Computed values

With DFT-LDA, we obtain for orthorhombic Ba2OCl2 (#72) a density of 4.503 g/cm³, a mean distance to the nearest neighbour of 2.706 Å, a lattice constant a of 7.023 Å, a lattice constant b of 12.11 Å, a lattice constant c of 6.273 Å and a mean distance from the Cl site to its 10 nearest neighbours of 3.439 Å. When Bi2S3 (Pnma) is measured, the static permittivity is 100 (single crystal). Calculations on rhombohedral Bi2S3 (#166) with PBE+D3(BJ) (remark: doubtful) yield a static dielectric constant of 51.7. With GGA-PBE, we obtain for orthorhombic Pd2CoHf3Ge3 (#38) a longest distance from Co to its first shell of neighbours of 2.438 Å. Calculations on K3TaNb2O9 (Cm) with GGA-PBE yield an electron effective mass of 0.50 electron masses. With PET-OMAD-S (machine-learned potential), we obtain for tetragonal CdSc6B2Sb (#123) (uniaxial strain ε = +1.2% along [001]) an energy relative to the unstrained cell of 1.369 meV/atom and a uniaxial stress, positive in tension of 1.900 GPa. Calculations on triclinic Ga5In2As7 (#1) (under biaxial strain of -1.2% in the (100) plane) with GGA-PBE (remark: doubtful: it relaxed to a cell whose proportions differ from the given one's by over 8%) yield a volume of 24.9 Å³ per atom. With GGA-PBE, we obtain for rhombohedral Sn2NiPtZr2 (#160) (uniaxial strain ε = +1.5% along [1-100]) a volume of 20.9 Å³ per atom. Calculations on trigonal ordered MgS0.5Te0.5 (#156) (ε_biax = +2.4% in the (11-20) plane, all other strains zero) with PET-OMAD-S (machine-learned potential) yield an energy relative to the unstrained cell of 8.917 meV/atom and a mean in-plane stress, positive in tension of 2.071 GPa. With DFT-LDA, we obtain for orthorhombic CuNi3Co4 (#47) (P = 6 GPa) a longest distance from Cu to its first shell of neighbours of 2.437 Å and a change in volume of -2.272 %. With rev-vdW-DF2, we obtain for trigonal CdSiAsCl (#156) (at the lattice parameters of CdSiPCl) a calculated band gap of 0.00 eV. With GGA-PBEsol, we obtain for tetragonal ordered CdSe0.5S0.5 (#115) (under biaxial strain of -0.75% in the (001) plane) an energy relative to the unstrained cell of 0.504 meV/atom and a mean in-plane stress, positive in tension of -0.349 GPa. Calculations on trigonal Ga2PdSi2 (#164) with PET-OMAD-S (machine-learned potential) yield a lowest optical phonon at the zone centre (negative if imaginary) of 75.19 cm⁻¹. With PET-OMAD-S (machine-learned potential), we obtain for orthorhombic ordered Ag3Sn0.5Ge0.5 (#25) a lowest optical phonon at the zone centre (negative if imaginary) of 34.09 cm⁻¹. Calculations on CdZnSi2O6 (R3) with MACE-MPA-0 (machine-learned potential) yield a shear modulus (Hill average) of 54.85 GPa, a Young's modulus (Hill average) of 140.2 GPa, an elastic constant C11 of 337.2 GPa, an elastic constant C12 of 132.3 GPa, an elastic constant C13 of 36.76 GPa and an elastic constant C33 of 91.03 GPa. With r2SCAN+D3(BJ), we obtain for orthorhombic ordered W0.25Mo0.75S2 (#44) a volume of 17.9 Å³ per atom. With GGA-PBEsol, we obtain for TiSi (Cmmm) (+3% biaxial strain in the (001) plane) (remark: without LO-TO splitting) a highest zone-center phonon of 363 cm⁻¹.